Simulation summary

Ca3AsBr3 (Pm-3m) by r2SCAN with spin–orbit coupling => coefficient α of the linear-in-k spin splitting in the conduction band 0.00 eV Å
Bi2O2S (I4/mmm, tetragonal) by GW (G0W0@r2SCAN) => calculated E_g 1.6 eV
CeNa2Rb2Se4 (C2/m, monoclinic) by r2SCAN+rVV10 shifted to the HSE06 gap => principal index of refraction at λ = 589 nm with vibration direction 4° from c 2.51, refractive index (589 nm, nearly ⊥ bc plane) 2.92, refractive index n_b at 589 nm 3.26
RuAg3Br2F6 (C2/m, monoclinic) by DFT (r2SCAN) => hole mass along the b-axis 0.96 m_e, m* of holes at 18° from the normal to (001) 1.1 m_e, hole effective mass m_h* at 18° from [100] 2.2 m_e
BaDy2CoO5 (Immm) by r2SCAN+U => energy separation to the next valence band of the same spin 0.17 eV
MnNaBr4 (C2/c, monoclinic) by r2SCAN+U+rVV10 => energy above the convex hull 60 meV atom⁻¹, ρ 3.96 g/cm3
Ta2AuS6 (C2/m, monoclinic) by r2SCAN+rVV10 => stiffness coefficient c44 28.0 GPa, stiffness coefficient c55 16.7 GPa, stiffness coefficient c66 9.7 GPa, stiffness coefficient c15 5.1 GPa, stiffness coefficient c25 2.8 GPa, stiffness coefficient c35 19.6 GPa
Ra2MnNpO6 (Fm-3m) by r2SCAN+U shifted to the HSE06 gap => long-wavelength refractive index 2.31, clamped-ion dielectric permittivity ε(∞) 5.34, refractive index at 589 nm 2.51, direct absorption onset at α = 1 μm⁻¹ 2.71 eV, calculated absorption threshold measured from the band-gap energy 0.08 eV, direct absorption onset at α = 10 μm⁻¹ 2.94 eV
C5H9N3O2 (P21/c) by r2SCAN with spin–orbit coupling => r2SCAN band gap with spin-orbit coupling 4.63 eV
CrAgKBr6 (P312, trigonal) by r2SCAN+U+rVV10 => density of electronic states at ε_F 0.81 per eV per atom
TaYbEu2O6 (C2/m, monoclinic) by DFT (r2SCAN) => density of electronic states at ε_F 1.17 per eV per atom
FeLaCaO4 (C222_1, orthorhombic) by r2SCAN+U => ⟨q_Bader⟩(Ca) 1.59 e, ⟨q_Bader⟩(La) 2.11 e, ⟨q_Bader⟩(Fe) 1.87 e, ⟨q_Bader⟩(O) -1.39 e